Simulation summary

Calculations on Ga2AlAs2Sb in P3m1 (+1.5% uniaxial strain along [11-20], other dimensions held) with PET-OMat-S (machine-learned potential) yield an energy relative to the unstrained cell of 1.749 meV/atom and a uniaxial stress, positive in tension of 1.474 GPa.
With CHGNet 0.3.0 (machine-learned potential), we obtain for zinc blende indium phosphide in F-43m (biaxial ε∥ = +2%, (001) plane) an energy relative to the unstrained cell of 2.079 meV/atom and a mean in-plane stress, positive in tension of 0.606 GPa.
Calculations on ZrO2 in P42/nmc (-0.75% uniaxial strain along [110]) with rigid-ion Morse (force field) (remark: doubtful) yield an energy relative to the unstrained cell of 1.252 meV/atom and a uniaxial stress, positive in tension of -4.860 GPa.
Calculations on Hf4CN in I-4m2 (-2.25% equibiaxial strain in (001), other strain components zero) with PET-OMat-S (machine-learned potential) yield an energy relative to the unstrained cell of 24.18 meV/atom and a mean in-plane stress, positive in tension of -11.33 GPa.
Calculations on GeSi2O6 in C2 (+2% axial strain along [001] at fixed cross-section) with rigid-ion Morse (force field) yield an energy relative to the unstrained cell of 1.310 meV/atom and a uniaxial stress, positive in tension of 1.485 GPa.
Calculations on InAlPAs in Pmm2 (biaxial ε∥ = -1.5%, (001) plane) with GGA-PBEsol yield an energy relative to the unstrained cell of 3.269 meV/atom and a mean in-plane stress, positive in tension of -1.498 GPa.
Calculations on TaWMo2P4 in Cm (biaxial ε∥ = +1%, (100) plane) with SevenNet-0 (machine-learned potential) yield an energy relative to the unstrained cell of 3.056 meV/atom and a mean in-plane stress, positive in tension of 3.177 GPa.
With PET-OMat-S (machine-learned potential), we obtain for Ti5Nb2NiSi8 in Pm (biaxial ε∥ = +1%, (001) plane) an energy relative to the unstrained cell of 2.241 meV/atom and a mean in-plane stress, positive in tension of 2.362 GPa.
Calculations on W3MoGeSi7 in Cm (biaxial ε∥ = +2.4%, (001) plane) with r²SCAN (remark: doubtful) yield an energy relative to the unstrained cell of 24.72 meV/atom.
With MACE-MPA-0 (machine-learned potential), we obtain for SrPbHf2O6 in Pmm2 (-3% biaxial strain in the (001) plane) an energy relative to the unstrained cell of 22.08 meV/atom and a mean in-plane stress, positive in tension of -7.316 GPa.
With PET-OMat-S (machine-learned potential), we obtain for B2 cobalt aluminide in Pm-3m (+2% equibiaxial strain in (001), other strain components zero) an energy relative to the unstrained cell of 10.71 meV/atom and a mean in-plane stress, positive in tension of 7.061 GPa.
With GGA-PBE, we obtain for SnSiO4 in Cmmm (biaxial ε∥ = +3%, (010) plane) an energy relative to the unstrained cell of 34.78 meV/atom and a mean in-plane stress, positive in tension of 17.33 GPa.
With r²SCAN, we obtain for Co3Cu3Cd2N2 in P-4m2 (biaxial ε∥ = +2.4%, (001) plane) (remark: doubtful) an energy relative to the unstrained cell of 11.49 meV/atom and a mean in-plane stress, positive in tension of 6.319 GPa.
Calculations on InGaN2 in P3m1 (uniaxial strain ε = -1% along [0001]) with GGA-PBE yield an energy relative to the unstrained cell of 1.106 meV/atom and a uniaxial stress, positive in tension of -2.417 GPa.
Calculations on Fe2Pt3Ni3 in P4mm (+2% uniaxial strain along [001], other dimensions held) with MACE-MPA-0 (machine-learned potential) yield an energy relative to the unstrained cell of 4.835 meV/atom and a uniaxial stress, positive in tension of 5.665 GPa.
Calculations on La2WO6 in I-42m (biaxial ε∥ = -2%, (001) plane) with GGA-PBE yield an energy relative to the unstrained cell of -3.981 meV/atom and a mean in-plane stress, positive in tension of -2.082 GPa.